DFT results

| crystal | case | theory | remark | ⁶⁷Zn C_Q [MHz] | electric field gradient asymmetry parameter |
|---|---|---|---|---|---|
| amorphous Ga-Zn oxide (Ga:Zn = 1:5) | Zn atom (bonded to 4 O at 1.94 to 2.05 Å), defect-free, quenched sample 4 | DFT (r2SCAN) | such values missed their lab check; a learned potential made the glass | 23.8 | 0.27 |
| amorphous indium zinc oxide with an atomic In:Zn ratio of 1:5 | Zn atom (bonded to 3 O and 1 H; to 4 O without the defect; 1.72 Å from the defect) at an O vacancy holding two H (charge +2; as one H on metal and a hydroxyl; the missing O was bonded to 4 Zn; nearest metals Zn at 1.7 Å, Zn at 2.0 Å, Zn at 2.2 Å, Zn at 2.6 Å and In at 3.1 Å) | DFT (r2SCAN) | such values missed their lab check; a learned potential made the glass; includes a lasting rearrangement of the glass | 18.4 | 0.84 |